FePd2Au (space group P4/mmm), (110) surface, 7.8 Å film | HSE12s | mean density of states in a window of roughly ±0.2 eV centred on EF 0.242 states/eV per atom | spin polarisation of the electronic states near the Fermi level 0.02 % | largest local spin magnetic moment μ_spin 3.612 μ_B
manganese(II) selenide (space group P4/nmm), bismuth substituting for selenium (BiSe), 1 in 16 | r²SCAN (remark: doubtful) | total spin moment per cell 0.500 μ_B | largest local spin magnetic moment μ_spin 4.220 μ_B